Calculated properties

crystal; system; theory; remark; result
the gas-phase dissociative ionization e⁻ + Hf(NMe2)(OEt) → Hf(NMe2) + OEt⁺ (rearranged) + 2 e⁻; -; r2SCAN-D4//ωB97X-D3(BJ); not checked against measurements; 0 K thermochemical threshold energy 11.29 eV
gaseous CHBr2; name: dibromomethyl radical; ωB97M-V without VV10//ωB97X-D3(BJ); not checked against measurements; isotropic static electronic polarizability 8.49 Å³